Calculated properties

With r²SCAN+rVV10, we obtain for the WSe2 (0001)/trigonal Pr2O3 (0001) interface an ideal work of separation of 0.362 J m-2, a shortest nearest-neighbour distance across the interface of 3.13 Å and an interfacial dipole shift of -0.00247 eV.
Calculations on the LaTe (100)/MgO (100) interface with r²SCAN+rVV10 (remark: this method failed a lab check: work of separation) yield an ideal work of separation of 0.464 J m-2.
With r²SCAN+rVV10, we obtain for the Pt (100)/YMg (100) interface an ideal work of separation of 4.90 J m-2, a shortest nearest-neighbour distance across the interface of 2.60 Å and a Φ(Pt) − Φ(YMg) of 2.78 eV.
With r²SCAN+rVV10, we obtain for Fm-3m NbC(100) on Fm-3m Th(100) an ideal work of separation of 2.61 J m-2, a shortest nearest-neighbour distance across the interface of 2.58 Å and a Φ(NbC) − Φ(Th) of 0.154 eV.